Calculated properties

At the RPBE level, As migration along the Σ9 (221)[1-10] symmetrical tilt grain boundary in fcc Cu (remark: the same calculation in r2SCAN missed its lab check) shows a migration energy of the As–vacancy pair on Cu sites along [1-10] of 0.36 eV, a migration energy of the As–vacancy pair on Cu sites along [11-4] of 0.56 eV, an Em^[1-10] (As interstitial/interstitialcy) of 0.33 eV and an Em^[11-4] (As interstitial/interstitialcy) of 0.40 eV.